formula  symmetry  system  functional  remark  result
clean Si(001)-(2×1) capped with a single atomic layer of Ge  -  reaction Ge2H6(g) → GeH3* + GeH3* (dissociative adsorption; the two halves go to facing atoms of two dimer rows) at whichever two nearby dimer atoms give the lowest path (bare Ge and bare Ge), 2.36 nm² slab cell  r2SCAN+rVV10  -  ZPE shift of the forward reaction barrier, from the adsorbed state 0.01 eV; ZPE(TS) − ZPE(separated reactants) 0.01 eV; ZPE(adsorbed state before reaction) − ZPE(separated reactants) 0.00 eV; change in the product's energy relative to the separated reactants on including ZPE 0.04 eV
otherwise H-covered Si(001)-(2×1) with SB steps (rebonded)  -  reaction SiH3Cl(g) → SiH3* + Cl* (dissociative adsorption) at the two atoms of the upper terrace's last dimer (bare Si and bare Si), 4.73 nm² slab cell  transition-state theory on HSE06-D3(BJ)//r2SCAN+rVV10  r2SCAN+rVV10 missed its lab check on barriers  log10(rate/s⁻¹) per free site from the gas at 1 Torr, 400 °C 3.3; log10(rate/s⁻¹) per free site from the gas at 1 Torr, 600 °C 3.0; log10(rate/s⁻¹) per free site from the gas at 1 Torr, 800 °C 2.9; log10(rate/s⁻¹) per free site from the gas at 1 Torr, 1000 °C 2.9; log10 of the rate constant in s⁻¹ from the adsorbed state at 400 °C 10.6; log10 of the rate constant in s⁻¹ from the adsorbed state at 600 °C 10.8
β-Si3N4(0001) surface with 6.0 NH2 groups and 6.0 NH groups per nm²  -  etch step (*N)2(*NH)SiF + HCl(g) + NH3(g) → (*N)2SiClF···*NH2 + NH3(g) (HCl adding across the Si-N back bond (to *NH), with NH3 as the proton's relay), periodic slab with a lateral area of 1.50 nm²  r2SCAN+rVV10  -  vacuum-aligned HOMO level of the starting slab -4.42 eV; energy of the lowest unoccupied state of the initial slab, referenced to vacuum -0.56 eV; highest occupied energy level of the slab relative to vacuum after the reaction step and removal of any gaseous product -4.64 eV; bottom of the slab's unoccupied states relative to vacuum at the end of the step, with any evolved gas removed -0.72 eV
Ir(100) with one Ir atom 1.8 Å below the surface replaced by Zn  -  -  rev-vdW-DF2  this method missed its lab check on pure metals; the real surface reconstructs, unlike this one  substitutional formation energy E_form (Zn supplied by solid zinc, Ir removed to solid iridium) 0.07 eV; E_segr from a like site at 3.8 Å depth to this site (negative if exothermic) 0.01 eV
solid Cu(C11H19O2)(C8H18Si2) (C11H19O2 has SMILES CC(C)CC(=O)C=C([O-])C(C)(C)C, C8H18Si2 has SMILES C[Si](C)(C)C#C[Si](C)(C)C)  -  P21/c molecular crystal with 4 formula units in the primitive unit cell  PBE0-D4//rev-vdW-DF2  the same calculation in rev-vdW-DF2 missed its lab check on differences between like compounds  vibrationless sublimation energy Δ_subE at 0 K 126.9 kJ mol⁻¹; Δ_subH at 298 K 123.0 kJ mol⁻¹; ΔE_disp (D4 part of the static sublimation energy) 153.9 kJ mol⁻¹
pristine Ru(0001)  -  N atom (bonded to H, C and N, and to Ru of the surface) of intact adsorbed benzotriazole, surface coverage 0.99 nm⁻²  PBEsol ΔSCF on r2SCAN+rVV10 geometries  its lab check passed, but had no case like this  N 1s core-level binding energy (CLBE, Fermi-level reference, aligned to one measured peak) 400.51 eV
methylated amorphous SiO2 (a model of SiOCH), with 2.8 Si-CH3 and 1.4 OH per nm²  -  reaction O-H* + RuCp2 → O-Ru(C5H5)* + CpH (RuCp2 = bis(cyclopentadienyl)ruthenium) at a full inhibitor layer of acetic acid (bound by AcOH + OH* → C2H3O2* + H2O; 0.7 per nm²), 1.45 nm² cell  r2SCAN+rVV10  one patch of a glass that a learned potential made; the slab may have a lower form  Bader charge of the reacting O atom at the transition state -1.44 e; Bader charge of the reacting H atom at the transition state 0.41 e; Bader charge of the reacting Ru atom at the transition state 0.82 e; Bader charge of the reacting C atom at the transition state -0.17 e
amorphous In-Ga-Zn-O (In:Ga:Zn = 1:4:1)  -  O atom (bonded to 2 Ga and 2 Zn; 2.56 Å from the defect) at an O vacancy holding one H (charge +1; as H on metal; the missing O was bonded to 3 Ga; nearest metals Ga at 1.8 Å, Ga at 2.0 Å, Ga at 2.2 Å, Ga at 3.1 Å and Zn at 3.1 Å)  DFT (r2SCAN)  not checked against measurements; a learned potential made the glass; without the cell's charged background, about 0.2 eV higher per unit of positive charge; with the core hole its sign may differ  initial-state oxygen 1s core-electron binding energy minus its mean value in the film without defects 0.49 eV; initial-state O 1s core-level binding energy shift relative to the same atom in the defect-free structure -0.14 eV
amorphous In-Ga-Zn-O (In:Ga:Zn = 4:2:3)  -  O atom (bonded to 3 In and 1 Zn at 2.02 to 2.20 Å), quenched, defect-free, sample ID 1  r2SCAN with semicore states  such values missed their lab check; a learned potential made the glass; the sign means little, as η is near 1  C_Q(¹⁷O) 2.87 MHz
bare W(110) surface  -  reaction Hf(NMe2)4 → Hf(NMe2)3* + NMe2* (Hf(NMe2)4 = tetrakis(dimethylamido)hafnium) at a full inhibitor layer of hexanethiol (bound by HexSH → C6H13S* + ½ H2; 6.1 per nm²), lateral cell area: 1.48 nm²  rev-vdW-DF2//r2SCAN+rVV10  not checked against measurements; from a constrained structure, not a true saddle; the inhibitors move aside, over an unknown barrier  transition-state energy referenced to the reactants at infinite separation 12.91 eV; ΔE‡ (from the adsorbed state) 13.24 eV; ΔE_TS = E_TS(with inhibitor) − E_TS(without inhibitor), best site on each surface 15.91 eV
hydroxylated wurtzite ZnO(0001), with 5.6 bridging OH per nm², after adsorbing 3.7 HCl per nm²  -  1.08 nm² cell  r2SCAN+rVV10  a rebuilt layer, which a real surface needn't reach; the polar slab has an unscreened field  change in vacuum level on surface modification, aligned to the potential in the slab interior 2.34 eV
amorphous HfO2 between TaN(001) electrodes with 4.8 more O per nm²  -  O atom (bonded to 4 Hf at 2.06 to 2.56 Å; 3.8 Å into the amorphous HfO2 from the electrode's outer plane) in a stack  r2SCAN ΔSCF  atoms' shifts narrowly missed their lab check; one small model of the interface; the stack has a lower, rebuilt form; the shift's zero is unsure by a few tenths of an eV  core-level shift (CLS) of O 1s from its mean binding energy in amorphous HfO2 between 3 and 5.5 Å from the metal 0.34 eV
beta-gallium sesquioxide  C2/m, monoclinic  N_O-V_O complex, most stable configuration on the diffusion path  DFT (PBEsol)  a rival form or path lies close; not checked against measurements  relaxation volume (charge state -1, electron reservoir at the VBM) 0.9 Å3; ΔV_rel (q = -1, E_F = E_C) -6.4 Å3
CaF2  Fm-3m  interstitial Ni  DFT (r2SCAN)  a lower state may be missing; the guest may have taken a host atom's site  unpaired electron count at charge -1 1; on-site magnetic moment of Ni in the -1 charge state, integrated over the PAW sphere 0.65 Bohr magnetons
Ga_Al in γ-TiAl(110) (Al termination, depth 2.7 Å)  -  reference cell for Miller indices: 4 atoms  r2SCAN+rVV10 on rescaled rev-vdW-DF2 geometries  the same calculation in rev-vdW-DF2 missed its lab check on pure metals; the slab may have a lower magnetic state  substitutional incorporation energy (Ga source: gaseous GaH3 minus 3/2 H2, Al sink: crystalline Al) -1.72 eV; E_segr from a like site at 5.5 Å depth to this site (negative if exothermic) 0.03 eV
dissociation of MoO(HCl)NCl* into MoONCl* and HCl* on Mo/N-terminated β-Mo2N(001)  -  -  harmonic transition-state theory on rev-vdW-DF2  this method missed its lab check on barriers  log10 of the backward rate constant in site⁻¹ s⁻¹ at 300 °C and unit coverages 7.7
amorphous In-Ga-Zn-O (In:Ga:Zn = 2:1:1)  -  In atom (bonded to 4 O; to 5 O without the defect; 2.68 Å from the defect) at an O vacancy holding one H (charge +1; as H on metal; the missing O was bonded to 4 In; nearest metals In at 2.0 Å, In at 2.3 Å, In at 2.5 Å, In at 2.7 Å and In at 3.6 Å)  LAK on r2SCAN geometries  such values missed their lab check, which had only other elements; a learned potential made the glass  ¹¹⁵In NQCC (C_Q) -265 MHz
gas-phase dissociative ionization e⁻ + iPrNH2 → NHiPr + H⁺ + 2 e⁻  -  parent molecule: isopropylamine  r2SCAN-D4//ωB97X-D3(BJ)  -  reaction threshold energy from thermochemistry at 0 K 17.63 eV
aqueous conversion of [Ni(OH)2(H2O)4] (octahedral, triplet) to [Ni(OH)2(H2O)3] (square pyramidal, triplet)  -  H₂O(l) used to balance the equation  LC-ωPBE-D3(BJ)/SMD//B3LYP-D4 with no outer waters  not checked against measurements  standard Gibbs free energy change at 25 °C -5.7 kJ mol⁻¹
gaseous GeMe3(tBu)  -  name: (tert-butyl)trimethylgermane  binary-encounter-Bethe (BEB) theory on Hartree-Fock orbitals with an ωB97M-V threshold  not checked against measurements  rate coefficient for ionization by electron impact (Maxwell–Boltzmann distribution, k_BT_e = 2 eV) 4.7e-16 m³/s; rate coefficient for ionization by electron impact (Maxwell–Boltzmann distribution, k_BT_e = 3 eV) 4e-15 m³/s; rate coefficient for ionization by electron impact (Maxwell–Boltzmann distribution, k_BT_e = 5 eV) 2.8e-14 m³/s; rate coefficient for ionization by electron impact (Maxwell–Boltzmann distribution, k_BT_e = 10 eV) 1.5e-13 m³/s
gas-phase reaction MnCp(vtms)(CO)2 → MnCp(CO)2 + SiMe3(vinyl)  -  vtms: vinyltrimethylsilane  a collision-limit estimate on ωB97M-V//PBE0-D3(BJ)  not checked against measurements; unsure, as CCSD(T) disagrees; a ground state's spin is unsure  log10(k∞,max/s⁻¹) at 200 °C 8.4; log10(k∞,max/s⁻¹) at 300 °C 10.6; log10(k∞,max/s⁻¹) at 400 °C 12.2
polar orthorhombic zirconium(IV) oxide  -  Ag_Zr center  DFT (r2SCAN)  -  net atomic charge of Ag from Bader analysis, defect charge state +1 1.47 e; net atomic charge of Ag from Bader analysis, defect charge state 0 1.35 e; net atomic charge of Ag from Bader analysis, defect charge state -1 1.24 e; net atomic charge of Ag from Bader analysis, defect charge state -2 1.04 e; net atomic charge of Ag from Bader analysis, defect charge state -3 0.70 e
Al2O3 (amorphous, 7.2 surface F per nm²)  -  reacted SiF4 (split into F3Si (on Al, F and O) and F (on Al)), surface coverage 0.90 nm⁻²  r2SCAN on r2SCAN+rVV10 geometries  one small patch, and a learned potential made the glass; the surface is metastable, as it has a lower form; other products may be lower  ΔE_vac relative to the adsorbate-free surface 0.28 eV
4H-SiC  P63mc  Mo on C's site, 4H polytype, hexagonal (h) C site, charge +2, Mo relaxed off the site, like an interstitial beside a vacancy, no free-carrier scattering, averaged over directions  HSE06 (partly with r2SCAN force constants) + T-matrix and Boltzmann transport  the same calculation in r2SCAN missed its lab check on dopants that give free carriers; the defect's scattering is probably a little low; rough, as it's largely extrapolated to long waves; from a small supercell, whose images affect the defect strongly  κ_L at 300 K with 1 × 10²¹ defects/cm³ 43.5 W/(m K)